Computed values

| crystal | symmetry | system | theory | result |
|---|---|---|---|---|
| In3Zn3Co3Zr2Hf | Imm2, #44 | +0.5% biaxial strain parallel to (001) | r2SCAN | longest Hf bond length in the first coordination shell 2.739 Å; strain perpendicular to the (001) plane -0.722 % |
| ZnCo2ZrHf | Imm2, #44 | +0.75% uniaxial strain parallel to [010] | r2SCAN | longest Hf bond length in the first coordination shell 3.355 Å; avg. transverse strain ε_T -0.221 % |